Simulation summary

InNbO2Te2 (#4) was studied in DFT (PBEsol), where its shortest O nearest-neighbour distance equals 1.826 Å and its d_max from O to its first coordination shell equals 1.969 Å.

Within DFT-LDA, θ-Al2O3 (C2/m) is found to have a shortest O nearest-neighbour distance of 1.751 Å and a d_max from O to its first coordination shell of 1.982 Å.

monoclinic Rb2MoO4 was studied in DFT (PBE), where its shortest O nearest-neighbour distance equals 1.782 Å and its d_max from O to its first coordination shell equals 1.787 Å.

TiSi2O6 (#5) was studied in DFT (PBE), where its shortest O nearest-neighbour distance equals 1.632 Å and its d_max from O to its first coordination shell equals 1.818 Å.

TaVO5 (#31) ((010) in-plane biaxial strain of +1.6%) was studied in DFT (PBE) (remark: doubtful), where its shortest O nearest-neighbour distance equals 1.607 Å and its d_max from O to its first coordination shell equals 2.171 Å.

Within DFT (PBEsol), ordered AgGa0.5Al0.5O2 (#12) is found to have a shortest O nearest-neighbour distance of 1.926 Å and a d_max from O to its first coordination shell of 1.999 Å.

Nb3WO8 (#10) was studied in DFT (PBEsol), where its shortest O nearest-neighbour distance equals 1.961 Å and its d_max from O to its first coordination shell equals 2.074 Å.

Within DFT (PBE), LiInOTe (#25) (-2.25% biaxial strain in (001), no Poisson relaxation) (remark: doubtful) is found to have a shortest O nearest-neighbour distance of 2.118 Å and a d_max from O to its first coordination shell of 2.141 Å.

tetragonal WO3 (#129) was studied in DFT (PBE) (remark: doubtful), where its shortest O nearest-neighbour distance equals 1.769 Å.

Within DFT-LDA, ordered Hf0.25Ti0.75O2 (#10) is found to have a shortest O nearest-neighbour distance of 1.945 Å and a d_max from O to its first coordination shell of 2.067 Å.

Within DFT (PBEsol), SnWO5 (Pm) is found to have a shortest O nearest-neighbour distance of 1.799 Å and a d_max from O to its first coordination shell of 2.167 Å.

Within DFT (PBEsol), WNb2VO8 (#6) is found to have a shortest O nearest-neighbour distance of 1.907 Å and a d_max from O to its first coordination shell of 2.069 Å.

Within DFT (PBE), Mg5ZnO6 (C2/m) is found to have a shortest O nearest-neighbour distance of 2.111 Å and a d_max from O to its first coordination shell of 2.163 Å.

W2O3Se3 (#35) (at p = 2 GPa) was studied in PBE+D3(BJ) (remark: doubtful), where its shortest O nearest-neighbour distance equals 1.714 Å.

Within DFT (PBE), ordered In0.5GaAl0.5O3 (#8) is found to have a shortest O nearest-neighbour distance of 1.839 Å and a d_max from O to its first coordination shell of 2.204 Å.

Within DFT (PBE), ordered Ge0.5Si0.5O2 (#5) is found to have a shortest O nearest-neighbour distance of 1.622 Å and a d_max from O to its first coordination shell of 1.769 Å.